Computed values

## orthorhombic MoHf3Mn2N3 [Cmme, orthorhombic], double counting: following, bands: pbesol, kelvin: 600
PBEsol+DMFT at 600 K, paramagnetic results
paramagnet's gap by DMFT: 0.0 eV
mass enhancement by DMFT: 1.65
electronic heat capacity coefficient γ by DMFT, per formula unit: 17.6 mJ/(mol K²)
paramagnet's largest lasting local moment along one axis by DMFT: 0.73 μB
largest instantaneous local moment along one axis by DMFT: 2.16 μB

## tetragonal Al6CoFe3 [P4/mmm, tetragonal], double counting: fixed, bands: pbesol, kelvin: 600
PBEsol+DMFT at 600 K with a fixed double counting, paramagnetic results
paramagnet's gap by DMFT: 0.0 eV
mass enhancement by DMFT: 1.92
electronic heat capacity coefficient γ by DMFT, per formula unit: 35.0 mJ/(mol K²)
paramagnet's largest lasting local moment along one axis by DMFT: 1.15 μB
largest instantaneous local moment along one axis by DMFT: 1.96 μB

## trigonal Fe6MoTi2 [P-3m1, trigonal]
PBEsol+DMFT at 600 K with a fixed double counting, paramagnetic results
paramagnet's gap by DMFT: 0.0 eV
largest instantaneous local moment along one axis by DMFT: 2.43 μB
paramagnet's largest lasting local moment along one axis by DMFT: 1.96 μB

## cubic AgPd6V [Fm-3m, cubic], double counting: fixed, bands: pbesol, kelvin: 600
PBEsol+DMFT at 600 K with a fixed double counting, paramagnetic results
paramagnet's gap by DMFT: 0.0 eV
mass enhancement by DMFT: 1.69
electronic heat capacity coefficient γ by DMFT, per formula unit: 26.7 mJ/(mol K²)
paramagnet's largest lasting local moment along one axis by DMFT: 1.60 μB
largest instantaneous local moment along one axis by DMFT: 2.42 μB

## hexagonal RuFe3Sc2 [P63/mmc, hexagonal], double counting: fixed, bands: r2scan, kelvin: 600
r²SCAN+DMFT at 600 K with a fixed double counting, paramagnetic results
paramagnet's gap by DMFT: 0.0 eV
paramagnet's largest lasting local moment along one axis by DMFT: 0.69 μB
largest instantaneous local moment along one axis by DMFT: 1.91 μB

## tetragonal MoZrN [P4/nmm, tetragonal]
r²SCAN+DMFT at 600 K with a fixed double counting, paramagnetic results
paramagnet's gap by DMFT: 0.0 eV
mass enhancement by DMFT: 1.06
electronic heat capacity coefficient γ by DMFT, per formula unit: 2.6 mJ/(mol K²)
largest instantaneous local moment along one axis by DMFT: 1.72 μB
paramagnet's largest lasting local moment along one axis by DMFT: 0.00 μB

## cubic Al4Mn [Im-3m, cubic], double counting: fixed, bands: r2scan, kelvin: 600
r²SCAN+DMFT at 600 K with a fixed double counting, paramagnetic results
paramagnet's gap by DMFT: 0.0 eV
mass enhancement by DMFT: 1.35
electronic heat capacity coefficient γ by DMFT, per formula unit: 11.2 mJ/(mol K²)
paramagnet's largest lasting local moment along one axis by DMFT: 0.47 μB
largest instantaneous local moment along one axis by DMFT: 1.89 μB

## cubic Zn4VTi [F-43m, cubic], j: 0.45, double counting: fixed, bands: r2scan, kelvin: 600
r²SCAN+DMFT at 600 K with J = 0.45 eV and a fixed double counting, paramagnetic results
paramagnet's gap by DMFT: 0.0 eV
paramagnet's largest lasting local moment along one axis by DMFT: 0.92 μB
largest instantaneous local moment along one axis by DMFT: 2.05 μB